Within HSE06 ΔSCF on r2SCAN geometries, an aluminum-on-hafnium substitution paired with hydrogen at an interstitial site in monoclinic hafnia (charge 0, atom: O with 3 Hf at 2.05 to 2.11 Å, 2.9 Å from the defect) (remark: such values missed their lab check) is found to have an O 1s XPS chemical shift vs. the equivalent site in the defect-free crystal of -0.66 eV and an O 1s core-level binding energy shift relative to the average over O sites in the perfect crystal of -0.40 eV.

O on C's site next to interstitial O in 4H-SiC (P63mc) (4H polytype, charge +2, on the C site with 4 Si at 1.88 to 1.90 Å, atom: O with 1 C at 1.46 Å and 1 Si at 1.60 Å, part of the defect) was studied in r2SCAN ΔSCF (remark: such values missed their lab check), where its O 1s XPS chemical shift vs. O on the C site (q = +2) equals -0.85 eV, its initial-state O 1s binding-energy shift with respect to the O_C defect with charge +2 equals -1.55 eV and its final-state relaxation contribution to the O 1s BE shift (reference: O on the C sublattice at charge +2) equals 0.70 eV.

Within r2SCAN ΔSCF, an O atom (of a hydroxyl; neighbours Zn at 2.01 Å (which has 5 O), In at 2.25 Å (4 O); H at 0.981 Å; 0.98 Å from the defect) at interstitial H (charge -1; as a hydroxyl; nearest metals Zn at 2.4 Å, Zn at 2.4 Å, Zn at 2.6 Å, In at 2.9 Å and In at 3.0 Å) in a-In–Ga–Zn–O with cation ratio In:Ga:Zn = 2:1:2 (remark: a learned potential made the glass; it may ionize in a larger cell; metals trap two of the electrons, and in HSE06 such forms are almost never as stable as charge +1; includes a lasting rearrangement of the glass; without the cell's charged background, about 0.2 eV higher per unit of positive charge) is found to have an O 1s binding energy relative to the average for oxygen in the defect-free film of 0.00 eV.

Within PBEsol ΔSCF on r2SCAN+rVV10 geometries, an O atom (bonded to C, and to Mo of the surface) of intact adsorbed tricarbonyl(2,3-dimethylbutadiene)ruthenium on bare Mo(110) (coverage 0.89 per nm²) (remark: not checked against measurements; at best metastable, as a reacted form is lower) is found to have an O 1s binding energy shift vs. C-bonded O in gaseous Ru(dmbd)(CO)3 after adding the work function of the surface without the adsorbate of -3.51 eV.